First-principles data

Task: estimate the PET-OMat-S (machine-learned potential) result for ZrCuGe (P63/mmc).
Answer: formation energy from the elements -0.55 eV/atom

Task: estimate the HSE12s result for Nb₂V₃Al (R3̄m, #166).
Answer: near-Fermi-level density of states (DOS, window half-width ≈ 0.2 eV) 0.807 states/eV per atom, shear modulus (VRH average) 71.81 GPa, Young's modulus E in the Hill approximation 191.6 GPa, elastic tensor component C11 273.1 GPa, elastic tensor component C12 172.7 GPa and elastic tensor component C13 124.7 GPa

Task: estimate the DFT-PBEsol result for V₃Al (P4/mmm, #123) (-2.4% biaxial strain in the (100) plane, other dimensions held).
Answer: frequency of the lowest Γ-point optical mode (negative values denote imaginary frequencies) 192.2 1/cm

Q: What does PET-OMAD-S (machine-learned potential) give for HfNbMo2C4 (Pmm2) (remark: without LO-TO splitting)?
A: The maximum zone-center phonon frequency (no LO-TO splitting) is 667 1/cm.